Computed values

- Ag$_2$In$_2$SiS$_6$ [No. 9]: r²SCAN+rVV10 theoretical density 4.46 g/cm3, decomposition energy (negative if stable) -15 meV atom⁻¹, crystal binding energy relative to isolated atoms 3.79 eV per atom [experimental value: density 4.443 g/cm³ (monoclinic, calculated from X-ray cell)]
- Mg$_2$HgTe$_3$ [No. 36]: r²SCAN+rVV10 theoretical density 5.17 g/cm3, decomposition energy (negative if stable) 14 meV atom⁻¹, crystal binding energy relative to isolated atoms 2.71 eV per atom
- Ta$_7$Rh$_{24}$Pt$_9$ [No. 187]: r2SCAN theoretical density 15.62 g/cm3, decomposition energy (negative if stable) 54 meV atom⁻¹, crystal binding energy relative to isolated atoms 6.40 eV per atom, DOS(E$_F$) 0.90 per eV per atom
- K$_{12}$Ti$_{11}$RuS$_{30}$ [No. 1]: r²SCANh theoretical density 2.62 g/cm3
- Ti$_2$Ag$_3$C [No. 164]: r2SCAN theoretical density 7.80 g/cm3, crystal binding energy relative to isolated atoms 4.63 eV per atom, DOS(E$_F$) 0.498 per eV per atom
- RaSiO$_3$ [No. 15]: r2SCAN theoretical density 5.48 g/cm3, decomposition energy (negative if stable) -11 meV atom⁻¹, crystal binding energy relative to isolated atoms 6.10 eV per atom
- cubic Laves phase TaCo$_2$: r2SCAN theoretical density 12.88 g/cm3, decomposition energy (negative if stable) 34 meV atom⁻¹, DOS(E$_F$) 0.68 per eV per atom [experimental value: TaCo2 (α, MgZn2 type, P63/mmc): density 12.73 g/cm³ (X-ray density, X-ray diffraction)]
- NaHfS$_2$ [No. 194]: r2SCAN theoretical density 5.64 g/cm3, decomposition energy (negative if stable) 54 meV atom⁻¹, crystal binding energy relative to isolated atoms 5.00 eV per atom, DOS(E$_F$) 0.33 per eV per atom
- Mo$_3$Te$_3$S [No. 148]: rev-vdW-DF2 theoretical density 6.97 g/cm3, decomposition energy (negative if stable) 40 meV atom⁻¹, DOS(E$_F$) 0.78 per eV per atom
- Ba$_5$In$_3$HfTa$_3$O$_{18}$ [No. 12]: r2SCAN theoretical density 7.94 g/cm3, decomposition energy (negative if stable) 28 meV atom⁻¹, crystal binding energy relative to isolated atoms 6.29 eV per atom
- SrO (strontium oxide) [No. 164]: r2SCAN theoretical density 5.03 g/cm3, decomposition energy (negative if stable) 40 meV atom⁻¹, crystal binding energy relative to isolated atoms 5.25 eV per atom [experimental value: SrO (Fm-3m): cohesive energy 5.2 eV per atom (atomization enthalpy at 298 K, from measured heats, thermochemical cycle); SrO (cubic, Fm-3m): density 5.1 g/cm³ (298 K)]
- Zr$_{11}$C$_8$ [No. 10]: r2SCAN theoretical density 5.87 g/cm3, crystal binding energy relative to isolated atoms 7.30 eV per atom, DOS(E$_F$) 0.268 per eV per atom
- Bi$_{12}$Se$_{19}$ [No. 11]: r²SCAN+rVV10 theoretical density 7.25 g/cm3, decomposition energy (negative if stable) 14 meV atom⁻¹, crystal binding energy relative to isolated atoms 3.05 eV per atom, DOS(E$_F$) 0.01 per eV per atom
- TcPd [No. 187]: r2SCAN theoretical density 11.80 g/cm3, crystal binding energy relative to isolated atoms 5.06 eV per atom, DOS(E$_F$) 1.095 per eV per atom
- MgAs$_2$O$_4$ [No. 135]: r2SCAN theoretical density 4.03 g/cm3, crystal binding energy relative to isolated atoms 4.51 eV per atom
- CoNi$_3$Ga$_4$ [No. 229]: r2SCAN theoretical density 8.94 g/cm3, decomposition energy (negative if stable) 45 meV atom⁻¹, crystal binding energy relative to isolated atoms 4.08 eV per atom, DOS(E$_F$) 0.38 per eV per atom
- Sr$_2$Sc$_2$O$_5$ [No. 46]: r2SCAN theoretical density 4.28 g/cm3, decomposition energy (negative if stable) 32 meV atom⁻¹, crystal binding energy relative to isolated atoms 6.34 eV per atom
- Pd9Au2Hg2InSb2 [P4mm]: r2SCAN theoretical density 12.97 g/cm3, decomposition energy (negative if stable) 64 meV atom⁻¹, crystal binding energy relative to isolated atoms 3.57 eV per atom, DOS(E$_F$) 0.51 per eV per atom
- Lu$_2$Sc$_2$O$_4$(OH)$_2$Se [No. 166]: vdW-DF-cx theoretical density 6.51 g/cm3, decomposition energy (negative if stable) 89 meV atom⁻¹
- HfRu$_3$C [No. 221]: r2SCAN theoretical density 12.25 g/cm3, decomposition energy (negative if stable) 36 meV atom⁻¹, crystal binding energy relative to isolated atoms 6.97 eV per atom, DOS(E$_F$) 0.26 per eV per atom
- MnAuTe4 [P21/c]: r2SCAN theoretical density 7.66 g/cm3, decomposition energy (negative if stable) 66 meV atom⁻¹, crystal binding energy relative to isolated atoms 2.80 eV per atom, DOS(E$_F$) 0.37 per eV per atom
- NiSn2 [Fm-3m]: r2SCAN theoretical density 8.17 g/cm3, decomposition energy (negative if stable) 11 meV atom⁻¹, crystal binding energy relative to isolated atoms 3.85 eV per atom, DOS(E$_F$) 0.37 per eV per atom
- CsNaSe [No. 129]: r²SCAN+rVV10 theoretical density 3.96 g/cm3, decomposition energy (negative if stable) -53 meV atom⁻¹, crystal binding energy relative to isolated atoms 2.88 eV per atom
- La$_{10}$Zn$_6$O$_{21}$ [No. 4]: r²SCAN+U theoretical density 6.62 g/cm3, decomposition energy (negative if stable) 54 meV atom⁻¹
- NaLa$_2$CoO$_6$ [No. 14]: r2SCAN theoretical density 6.12 g/cm3, decomposition energy (negative if stable) 31 meV atom⁻¹, crystal binding energy relative to isolated atoms 5.56 eV per atom
- Mn3Pd6Bi [C2/m]: r2SCAN theoretical density 10.55 g/cm3, DOS(E$_F$) 0.269 per eV per atom
- K$_2$Ag$_2$PdTe$_3$ [No. 129]: r²SCAN+rVV10 theoretical density 5.81 g/cm3, decomposition energy (negative if stable) 59 meV atom⁻¹, crystal binding energy relative to isolated atoms 3.11 eV per atom, DOS(E$_F$) 0.31 per eV per atom
- NaZr$_8$TaC$_8$Bi$_2$ [No. 166]: r2SCAN theoretical density 7.88 g/cm3, decomposition energy (negative if stable) 37 meV atom⁻¹, crystal binding energy relative to isolated atoms 6.86 eV per atom, DOS(E$_F$) 0.33 per eV per atom
- Zn$_{16}$Si$_{16}$PN$_{31}$ [No. 1]: r²SCANh theoretical density 4.87 g/cm3
- Ba$_4$Nd$_2$Cu$_5$TaO$_{14}$ [No. 127]: r2SCAN theoretical density 7.03 g/cm3, decomposition energy (negative if stable) -8 meV atom⁻¹, DOS(E$_F$) 0.10 per eV per atom
- In2Ti4N3 [P-3m1]: r2SCAN theoretical density 6.53 g/cm3, DOS(E$_F$) 0.444 per eV per atom
- Tl$_2$Ge$_4$O$_9$ [No. 176]: r2SCAN theoretical density 6.64 g/cm3, decomposition energy (negative if stable) 18 meV atom⁻¹, crystal binding energy relative to isolated atoms 4.63 eV per atom